Computed values

According to r2SCAN meta-GGA, Sc2Ni3Pd3 intermetallic (Pmmm, orthorhombic) has a net magnetization of 0.12 μB per atom.